First-principles data

Crystal; System; Method; Result
intermediate formed when WF₆ undergoes gas-phase ligand exchange with BH₃ to yield WHF₅ and BH₂F; singlet state, old and new bonds both present; ωB97X-D3(BJ); "d(W–F) for the bond broken by the reaction 2.10 Å; W-F Mayer bond order (bond broken by the reaction) 0.47; d(B–H) for the bond broken by the reaction 1.32 Å; B-H Mayer bond order (bond broken by the reaction) 0.48; r(W–H) for the bond made in the reaction 1.87 Å; W-H Mayer bond order (bond formed by the reaction) 0.47"
the gas-phase ligand exchange WF6 + Al(CH3)2Cl → WClF5 + Al(CH3)2F; -; ωB97X-D3(BJ); "bond length r(W–F) (reactant 1, reacting bond) 1.84 Å; BO_Mayer(W–F) of the reacting bond in reactant 1 1.09; W partial charge in the first reactant (Hirshfeld scheme) 0.99 e; d(Al–Cl) of the reacting bond in the second reactant 2.11 Å; second-reactant Mayer bond order for the Al–Cl bond that undergoes reaction 1.14; Hirshfeld atomic charge q(Al) in the second reactant 0.58 e"
transition state for WF₆ + cyclo[CH₂SiH₂CH₂SiH₂] → W(CH₂SiH₂CH₂SiH₂F)F₅ in the gas phase; "singlet path; second reactant: a molecular model of a carbosilane ring of two Si; surface modeled: a low-k organosilicate"; ωB97X-D3(BJ); "W-F distance (breaking bond) 2.03 Å; W-F Mayer bond order (breaking bond) 0.59; Si-C distance (breaking bond) 2.09 Å; Si-C Mayer bond order (breaking bond) 0.66; W-C distance (forming bond) 2.36 Å; Mayer bond order of the forming W-C bond 0.60"
complex formed between WOF₄ and CH₃ prior to the gas-phase abstraction yielding WOF₃ and CH₃F; multiplicity = 2; ωB97X-D3(BJ); "d(W–F) for the bond broken by the reaction 1.86 Å; W-F Mayer bond order (bond broken by the reaction) 1.01; r(C–F) for the bond made in the reaction 2.99 Å; C-F Mayer bond order (bond formed by the reaction) 0.00"
insertion reaction WF₆ + SiF₂ → W(SiF₃)F₅ in the gas phase; -; ωB97X-D3(BJ); "interatomic distance of the former W–F bond in the product 3.46 Å; residual W···F Mayer bond order in the product after cleavage of that bond 0.02; length of the new tungsten–silicon bond in the reaction product 2.56 Å; MBO of the newly formed W–Si bond in the product 0.90; length of the new silicon–fluorine bond in the reaction product 1.58 Å; MBO of the newly formed Si–F bond in the product 1.19"
TS structure for the gas-phase reaction between WF₆ and Si(OH)₂(OSiH₃)₂ forming W(OSi(OH)(OSiH₃)₂)F₅ with loss of HF; "singlet path; second reactant: a molecular model of a geminal silanol; surface modeled: silica"; ωB97X-D3(BJ); "W-F distance (breaking bond) 2.21 Å; W-F Mayer bond order (breaking bond) 0.48; H-O distance (breaking bond) 1.27 Å; H-O Mayer bond order (breaking bond) 0.34; W-O distance (forming bond) 2.00 Å; Mayer bond order of the forming W-O bond 0.81"
the transition state of the gas-phase ligand exchange WF6 + SiH2Cl2 → WClF5 + SiH2ClF; singlet path; ωB97X-D3(BJ); "W-F distance (breaking bond) 2.15 Å; W-F Mayer bond order (breaking bond) 0.41; Si-Cl distance (breaking bond) 2.37 Å; Si-Cl Mayer bond order (breaking bond) 0.59; W-Cl distance (forming bond) 2.49 Å; Mayer bond order of the forming W-Cl bond 0.67"
transition state for WF₆ + cyclo[OSiH₂OSiH₂OSiH₂] → W(OSiH₂OSiH₂OSiH₂F)F₅ in the gas phase; "singlet path; second reactant: a molecular model of a siloxane ring of three Si; surface modeled: silica"; ωB97X-D3(BJ); "W-F distance (breaking bond) 2.08 Å; W-F Mayer bond order (breaking bond) 0.49; Si-O distance (breaking bond) 1.94 Å; Si-O Mayer bond order (breaking bond) 0.56; W-O distance (forming bond) 2.04 Å; Mayer bond order of the forming W-O bond 0.69"
WF₆ + AlH₃ → WHF₅ + AlH₂F ligand-exchange transition state in the gas phase; step 2 of 2 on the singlet surface; ωB97X-D3(BJ); "d(W–F) for the bond broken by the reaction 2.20 Å; W-F Mayer bond order (bond broken by the reaction) 0.35; d(Al–H) for the bond broken by the reaction 2.01 Å; Al-H Mayer bond order (bond broken by the reaction) 0.17; r(W–H) for the bond made in the reaction 1.74 Å; W-H Mayer bond order (bond formed by the reaction) 0.76"
initial complex formed between WOF₄ and HCOOH in the gas phase before protolytic cleavage to WO(HCOO)F₃ and HF; spin multiplicity 1; ωB97X-D3(BJ); "d(W–F) for the bond broken by the reaction 1.92 Å; W-F Mayer bond order (bond broken by the reaction) 0.81; d(H–O) for the bond broken by the reaction 0.99 Å; H-O Mayer bond order (bond broken by the reaction) 0.91; r(W–O) for the bond made in the reaction 2.34 Å; W-O Mayer bond order (bond formed by the reaction) 0.27"
gaseous WF2Cl; name: chlorodifluorotungsten; ωB97X-D3(BJ); "W–F distance (center to ligand) 1.869 Å; internuclear separation R(W–Cl) 2.259 Å; minimum Cl-W-F angle 120 degrees; largest chlorine–tungsten–fluorine bond angle 121 degrees; bond angle ∠(F–W–F) 119 degrees"
WF₆ + BH₃ → WHF₅ + BH₂F ligand-exchange transition state in the gas phase; step 2 of 2 on the singlet surface; ωB97X-V; "d(W–F) for the bond broken by the reaction 2.62 Å; W-F Mayer bond order (bond broken by the reaction) 0.11; d(B–H) for the bond broken by the reaction 2.01 Å; B-H Mayer bond order (bond broken by the reaction) 0.09; r(W–H) for the bond made in the reaction 1.72 Å; W-H Mayer bond order (bond formed by the reaction) 0.84"
the transition state of the gas-phase ligand exchange WF6 + BCl3 → WClF5 + BCl2F; singlet path, step 2 of 2; ωB97X-D3(BJ); "d(W–F) for the bond broken by the reaction 2.36 Å; W-F Mayer bond order (bond broken by the reaction) 0.22; d(B–Cl) for the bond broken by the reaction 2.24 Å; B-Cl Mayer bond order (bond broken by the reaction) 0.48; r(W–Cl) for the bond made in the reaction 2.43 Å; W-Cl Mayer bond order (bond formed by the reaction) 0.80"
activated complex of the gas-phase reaction in which SiH₄ silylates WF₆ to yield W(SiH₃)F₅ and HF; singlet PES; ωB97X-D3(BJ); "W-F distance (breaking bond) 2.14 Å; W-F Mayer bond order (breaking bond) 0.52; H-Si distance (breaking bond) 1.81 Å; H-Si Mayer bond order (breaking bond) 0.31; W-Si distance (forming bond) 2.79 Å; Mayer bond order of the forming W-Si bond 0.65"
gaseous WO2F; -; PBE0-D3(BJ); "W-L bond length (L = F donor atom, central W) 1.859 Å; W-L bond length (L = O donor atom, central W) 1.693 Å; intrinsic atomic orbital charge of the central W atom 1.68 e; q_Bader of the central W 2.46 e"
the transition state of the gas-phase ligand exchange WF6 + Al(CH3)3 → W(CH3)F5 + Al(CH3)2F; singlet path; ωB97X-D3(BJ); "W-F distance (breaking bond) 1.94 Å; W-F Mayer bond order (breaking bond) 0.71; Al-C distance (breaking bond) 1.99 Å; Al-C Mayer bond order (breaking bond) 0.92; W-C distance (forming bond) 3.22 Å; Mayer bond order of the forming W-C bond 0.20"
metathesis reaction WF₆ + AlI₃ → WF₅I + AlFI₂ in the gas phase; -; ωB97X-D3(BJ); "bond length r(W–F) (reactant 1, reacting bond) 1.84 Å; BO_Mayer(W–F) of the reacting bond in reactant 1 1.09; W partial charge in the first reactant (Hirshfeld scheme) 0.99 e; d(Al–I) of the reacting bond in the second reactant 2.43 Å; second-reactant Mayer bond order for the Al–I bond that undergoes reaction 1.29; Hirshfeld atomic charge q(Al) in the second reactant 0.35 e"
the reactant complex of the gas-phase protolysis WOF4 + CH3OH → WO(CH3O)F3 + HF; singlet; ωB97X-D3(BJ); "d(W–F) for the bond broken by the reaction 1.87 Å; W-F Mayer bond order (bond broken by the reaction) 0.96; d(H–O) for the bond broken by the reaction 0.97 Å; H-O Mayer bond order (bond broken by the reaction) 0.94; r(W–O) for the bond made in the reaction 2.35 Å; W-O Mayer bond order (bond formed by the reaction) 0.26"
gaseous WFCl2; name: dichlorofluorotungsten; ωB97X-D3(BJ); "internuclear separation R(W–F) 1.865 Å; W–Cl distance (center to ligand) 2.254 Å; bond angle ∠(Cl–W–Cl) 121 degrees; θ(Cl–W–F) 120 degrees"
the reactant complex of the gas-phase ligand exchange WF6 + AlH3 → WHF5 + AlH2F; singlet; ωB97X-D3(BJ); "d(W–F) for the bond broken by the reaction 1.89 Å; W-F Mayer bond order (bond broken by the reaction) 0.82; d(Al–H) for the bond broken by the reaction 1.59 Å; Al-H Mayer bond order (bond broken by the reaction) 0.94; r(W–H) for the bond made in the reaction 3.74 Å; W-H Mayer bond order (bond formed by the reaction) 0.00"
the reactant complex of the gas-phase reaction WF6 + Si(NH2)4 → W(NH2)F5 + SiF(NH2)3; "singlet; second reactant: a molecular model of an amino group; surface modeled: silicon nitride"; ωB97X-D3(BJ); "d(W–F) for the bond broken by the reaction 1.88 Å; W-F Mayer bond order (bond broken by the reaction) 0.95; d(Si–N) for the bond broken by the reaction 1.82 Å; Si-N Mayer bond order (bond broken by the reaction) 0.87; r(W–N) for the bond made in the reaction 2.25 Å; W-N Mayer bond order (bond formed by the reaction) 0.59"
gaseous WF4; -; PBE0-D3(BJ); "W-F internuclear separation (center-ligand) 1.821 Å; intrinsic atomic orbital (IAO) charge of the central W atom 1.69 e; net Bader charge on the W center 2.49 e"
the transition state of the gas-phase ligand exchange WF6 + AlH(CH3)2 → WHF5 + Al(CH3)2F; singlet path, step 1 of 2; ωB97X-D3(BJ); "d(W–F) for the bond broken by the reaction 1.92 Å; W-F Mayer bond order (bond broken by the reaction) 0.76; d(Al–H) for the bond broken by the reaction 1.61 Å; Al-H Mayer bond order (bond broken by the reaction) 0.83; r(W–H) for the bond made in the reaction 2.87 Å; W-H Mayer bond order (bond formed by the reaction) 0.13"
the gas-phase reaction WF6 + Si(OH)2(OSiH3)2 → W(OSi(OH)(OSiH3)2)F5 + HF; "second reactant: a molecular model of a geminal silanol; surface modeled: silica"; ωB97X-D3(BJ); "bond length r(W–F) (reactant 1, reacting bond) 1.84 Å; BO_Mayer(W–F) of the reacting bond in reactant 1 1.09; W partial charge in the first reactant (Hirshfeld scheme) 0.99 e; d(H–O) of the reacting bond in the second reactant 0.96 Å; second-reactant Mayer bond order for the H–O bond that undergoes reaction 0.93"